According to r2SCAN on r2SCAN+rVV10 geometries, a surface W atom (bonded to H and 10 W; level with the adsorbate-free surface's top heavy atom; one of 2 alike) beside the adsorbed product of the step BH3 → BH2* + H* on bare (110)-oriented tungsten surface (adsorbed at a surface density of 0.88 × 10¹⁴ per cm²) (remark: the product may have lower forms) has a ground-state QTAIM charge of W of 0.12 e, a q_Bader(W) with the core hole (hole charge included) of -0.46 e and a highest minus lowest initial-state W 4f7/2 core-level shift (CLS) among like atoms of 0.06 eV.